- free-standing (01-11) film of 3 cation layers cut from hexagonal (P-3m1) La2O3, indexing cell: 3.9 × 3.9 × 6.1 Å, adsorbates: none: r²SCAN+rVV10 (remark: not checked against measurements) ⟨M–O⟩ bond length of 3-coordinated surface O atoms 2.34 Å, average Bader charge of surface O_3c -1.37 e, ⟨M–O⟩ bond length of 4-coordinated surface O atoms 2.37 Å, average Bader charge of surface O_4c -1.35 e, ⟨M–O⟩ bond length of 5-coordinated surface O atoms 2.71 Å, average Bader charge of surface O_5c -1.45 e